Computed values

Q: What does HSE06 give for tantalum diarsenide [C2/m, #12] (under +0.75% shear between [010] and [001])?
A: The theoretical band-gap energy is 0.00 eV.

Task: estimate the vdW-DF-cx result for Hf4N3 [R-3m].
Answer: electronic DOS in a window of about ±0.2 eV centered on the Fermi energy 0.396 states/eV per atom

Q: What does PBEsol+DMFT give for ZrNbTi₂V₂Ru₂ [P4̄m2, #115]?
A: The theoretical band-gap energy is 0.00 eV.

Task: estimate the PBEsol+SOC result for CsCl-type NiMn (uniaxial [001] strain of +2%).
Answer: electronic DOS in a window of about ±0.2 eV centered on the Fermi energy 0.747 states/eV per atom, largest local magnetic moment (spin contribution) 3.423 μ_B and largest single-atom μ_orb (magnitude) 0.048 μ_B

Q: What does PBEsol give for Ga₃Al₃N₄P₂ [P3m1, #156] ([112̄0] axis strained by -4.5%, remaining dimensions unchanged)?
A: The theoretical band-gap energy is 0.00 eV.

Q: What does PBEsol give for MgNi2Al [P63/mmc]?
A: The V/N is 13.7 Å^3/atom.

Q: What does rev-vdW-DF2 give for carbon dioxide [Fm3̄m, #225]?
A: The electronic DOS in a window of about ±0.4 eV centered on the Fermi energy is 0.695 states/eV per atom and the relative total energy (R3̄c phase taken as zero) is 3434 meV atom⁻¹.

Task: estimate the LDA result for the Co-Al compound Co₂Al₃ [I4/mmm, #139] (at p = 4.5 GPa).
Answer: electronic DOS in a window of about ±0.2 eV centered on the Fermi energy 0.650 states/eV per atom, spin polarisation near the Fermi level -11.54 % and largest local magnetic moment (spin contribution) 0.240 μ_B

Task: estimate the MACE-MPA-0 (machine-learned potential) result for strontium lead telluride (SrPb₅Te₆) [C2/m, #12] ((001)-plane biaxial strain: +1.5%).
Answer: E(ε) − E(0) 2.506 meV atom⁻¹ and half-trace of the in-plane stress tensor (compression negative) 0.739 GPa

Q: What does evGW0@r²SCAN give for CuNCO [Cmcm, #63]?
A: The theoretical band-gap energy is 3.24 eV.

Task: estimate the PBEsol result for MnCoF6 [R-3].
Answer: V/N 11.5 Å^3/atom

Task: estimate the LDA result for Sc₂Ag₂Cu₂InSn [P4̄m2, #115].
Answer: formation energy -0.36 eV atom⁻¹

Q: What does HSE03 give for Ta4ReSe10 [Cm]?
A: The theoretical band-gap energy is 0.00 eV.

Q: What does r2SCAN give for yttrium lutetium niobium oxide (YLu₂NbO₇) [Cmcm, #63]?
A: The theoretical band-gap energy is 3.14 eV.

Task: estimate the PBEsol result for the W-Co-Pt compound W₂CoPt₉ [P4/mmm, #123].
Answer: speed of sound (shear waves, polycrystal) 2.327 km/s and Debye temperature from elastic constants 316.5 K

Q: What does HSE06 give for PbZnSSe [P6₃mc, #186]?
A: The V/N is 28.7 Å^3/atom.